| compound | space group | theory | net magnetic moment μ [μ_B/atom] |
|---|---|---|---|
| Pt2TiO6 | P321 | r2SCAN+U | 0.00 |
| Li16Hf8WMo7O48 | P1 | r2SCAN+U | 0.00 |